With ωB97X-D3(BJ), we obtain for the gas-phase insertion Si(CH3)3(N(CH3)2) + GeH2 → CH3GeH2Si(CH3)2N(CH3)CH3 an activation entropy ΔS‡ at 298 K and 1 bar for the singlet pathway from isolated reactants of -191.9 J/(mol K) and a ZPE(TS) − ΣZPE(isolated reactants) for the singlet path of 14.4 kJ mol⁻¹. With ωB97X-D3(BJ), we obtain for the homogeneous gas reaction ReF₆ + CH₃ → ReF₅ + CH₃F (abstraction route) a triplet-path activation entropy from the free reactants (298 K, 1 bar) of -116.5 J/(mol K) and a ZPE term in the triplet-channel enthalpy barrier referenced to infinitely separated reactants of 9.6 kJ mol⁻¹. With ωB97X-D3(BJ), we obtain for the gas-phase ligand exchange via proton transfer MoF₅ + (CH₃)₂NNH₂ → Mo(CH₃N(CH₃)NH)F₄ + HF an entropy of the doublet transition state relative to the separated reactants at 298 K and 1 bar of -205.8 J/(mol K) and a vibrational zero-point component of Δ‡H on the doublet PES referenced to the separated reactants of -0.8 kJ mol⁻¹. Calculations on the gas-phase abstraction Rh(EtCp)(chd) + CH3 → Rh(cyclo[CH2CHCHCHCHCH])(EtCp) + CH4 (chd: 1,3-cyclohexadiene) with ωB97X-D3(BJ) yield an entropy of the doublet transition state relative to the separated reactants at 298 K and 1 bar of -135.2 J/(mol K) and a vibrational zero-point component of Δ‡H on the doublet PES referenced to the separated reactants of -3.5 kJ mol⁻¹. Calculations on the gas-phase ligand exchange MoCp2Cl2 + Al(CH3)3 → Mo(CH3)Cp2Cl + Al(CH3)2Cl with ωB97X-D3(BJ) (remark: spin-contaminated) yield an activation entropy ΔS‡ at 298 K and 1 bar for the singlet pathway from isolated reactants of -184.3 J/(mol K) and a ZPE(TS) − ΣZPE(isolated reactants) for the singlet path of 1.5 kJ mol⁻¹. With ωB97X-D3(BJ), we obtain for the gas-phase formation of Ta(CH₃S)(CH₃)₂Cl₂ and CH₄ from Ta(CH₃)₃Cl₂ and CH₃SH by protonolysis an activation entropy ΔS‡ at 298 K and 1 bar for the singlet pathway from isolated reactants of -193.1 J/(mol K) and a ZPE(TS) − ΣZPE(isolated reactants) for the singlet path of 7.5 kJ mol⁻¹. With ωB97X-D3(BJ) (ωB97X-V for some structures), we obtain for the gas-phase oxidative addition Ru(PhEt) + H2S → RuH(PhEt)(SH) (PhEt: ethylbenzene) (remark: spin-contaminated) an activation entropy ΔS‡ at 298 K and 1 bar for the singlet pathway from isolated reactants of -144.7 J/(mol K) and a ZPE(TS) − ΣZPE(isolated reactants) for the singlet path of 3.6 kJ mol⁻¹. With ωB97X-D3(BJ), we obtain for the gas-phase oxygen transfer Pt(acac)2 + N2O → PtO(acac)2 + N2 (acac: acetylacetonate) an activation entropy ΔS‡ at 298 K and 1 bar for the singlet pathway from isolated reactants of -114.6 J/(mol K) and a ZPE(TS) − ΣZPE(isolated reactants) for the singlet path of -8.8 kJ mol⁻¹.